First-principles data

Crystal  Symmetry  Case  Functional  Result
Pd2CuIn4  R-3m  (10-11) surface, 10.9 Å film  r²SCAN+SOC  mean density of states in a window of roughly ±0.2 eV centred on EF 0.370 states/eV per atom
Fe3Co2Pt4Ni  Pmm2  -  r²SCAN  mean density of states in a window of roughly ±0.2 eV centred on EF 0.669 states/eV per atom; near-EF spin polarization -57.54 %; largest atomic spin magnetic moment 3.301 μ_B
(11-20) Ba2ZnAl surface  R3m  6.7 Å thick film  PBEsol  mean density of states in a window of roughly ±0.2 eV centred on EF 1.123 states/eV per atom
BaCo2Si2  -  (101) surface slab, slab thickness of about 11 Å, indexed in the ordered cell, Si atoms nearest the surface replaced with Ge  r²SCAN  mean density of states in a window of roughly ±0.2 eV centred on EF 0.410 states/eV per atom; near-EF spin polarization -1.74 %; largest atomic spin magnetic moment 1.163 μ_B